Calculated properties

r2SCAN+U+rVV10 gives PbMnSBr$_{2}$ (Cmcm, no. 63) a maximum local moment m$_{max}$ of 4.45 μ_B, a magnetic polarization J of 0.00 T and a FM stabilisation energy against the most favourable competing order of -12 meV per magnetic atom. DFT-r2SCAN gives the cobalt nickel hydride CoNi$_{3}$H$_{8}$ (Pm$\bar{3}$m, no. 221) (remark: the magnetic order is undecided) a maximum local moment m$_{max}$ of 0.23 μ_B, a magnetic polarization J of 0.00 T, a magnitude of the spin polarization at the Fermi level of 0.00 % and a FM stabilisation energy against the most favourable competing order of -1 meV per magnetic atom. DFT-r2SCAN gives Fe$_{6}$GeTe$_{4}$Se$_{4}$ (C222, no. 21) a maximum local moment m$_{max}$ of 3.10 μ_B, a magnetic polarization J of 0.00 T and a FM stabilisation energy against the most favourable competing order of -288 meV per magnetic atom. r2SCAN+U predicts that MnGe(BO3)2 (P312) has a maximum local moment m$_{max}$ of 4.32 μ_B, a magnetic polarization J of 0.00 T and a FM stabilisation energy against the most favourable competing order of -3 meV per magnetic atom. DFT-r2SCAN gives antiperovskite Mn$_{3}$NiN (Pm$\bar{3}$m, no. 221) a maximum local moment m$_{max}$ of 3.08 μ_B, a magnetic polarization J of 0.00 T, a magnitude of the spin polarization at the Fermi level of 0.00 % and a FM stabilisation energy against the most favourable competing order of -42 meV per magnetic atom. DFT-r2SCAN gives the manganese scandium oxide Mn$_{3}$ScO$_{6}$ (P$\bar{1}$, no. 2) a maximum local moment m$_{max}$ of 3.37 μ_B, a magnetic polarization J of 0.00 T and a FM stabilisation energy against the most favourable competing order of -11 meV per magnetic atom. DFT-r2SCAN gives Zn3Ti4N7 (R3) (remark: the magnetic order is undecided) a maximum local moment m$_{max}$ of 0.13 μ_B, a magnetic polarization J of 0.07 T, a magnitude of the spin polarization at the Fermi level of 57 % and a FM stabilisation energy against the most favourable competing order of 3 meV per magnetic atom. DFT-r2SCAN predicts that Sr4Re6O19 (P-3m1) (remark: the magnetic order is undecided) has a maximum local moment m$_{max}$ of 1.17 μ_B, a magnetic polarization J of 0.25 T and a magnitude of the spin polarization at the Fermi level of 99 %. r2SCAN+U+rVV10 predicts that WOCl$_{2}$ (Immm, no. 71) has a maximum local moment m$_{max}$ of 0.87 μ_B, a magnetic polarization J of 0.00 T and a magnitude of the spin polarization at the Fermi level of 0.00 %. DFT-r2SCAN gives the V-Pt-Be compound V$_{6}$PtBe (Pm$\bar{3}$, no. 200) (remark: the magnetic order is undecided) a maximum local moment m$_{max}$ of 0.19 μ_B, a magnetic polarization J of 0.00 T, a magnitude of the spin polarization at the Fermi level of 0.00 % and a FM stabilisation energy against the most favourable competing order of 0.0 meV per magnetic atom. DFT-r2SCAN gives CsFe2Te2 (Cmmm) (remark: the magnetic order is undecided) a maximum local moment m$_{max}$ of 3.11 μ_B and a magnetic polarization J of 0.00 T. DFT-r2SCAN predicts that the vanadium rhenium nitride VRe$_{4}$N$_{3}$ (P6$_{3}$/mmc, no. 194) has a maximum local moment m$_{max}$ of 1.05 μ_B, a magnetic polarization J of 0.00 T, a magnitude of the spin polarization at the Fermi level of 0.00 % and a FM stabilisation energy against the most favourable competing order of -82.7 meV per magnetic atom.